Calculated properties

Calculations on a N-site vacancy in monoclinic Ca3AlN3 [P2_1/c, monoclinic] (reduced coordinates (0.34, 0.07, 0.68), position 4e) with DD-RSH-CAM yield a (0/-1) level relative to the valence band maximum of 3.83 eV and a (0/-1) level's depth below the conduction band minimum of 0.21 eV.